Simulation summary

Compound; Symmetry; System; Theory; Remark; Width-normalized ballistic conductance [G₀/nm]; Ballistic conductance per unit area [×10¹⁵ S/m²]; (G_bal/A)/(G_bal/A)_bulk; Relative conductivity σ/σ_bulk (constant-τ approximation, same τ for both)
Al3Ru2; I4/mmm, tetragonal; suspended (101)-oriented film, 1.86 nm in thickness,, 31-layer slab, Al-terminated on both sides, outermost Al–Al interlayer spacing 0.58 Å before relaxation, transport along [010] at 300 K; PBEsol on rescaled r2SCAN geometries; not checked against measurements; 12.6; 0.525; 1.07; 0.721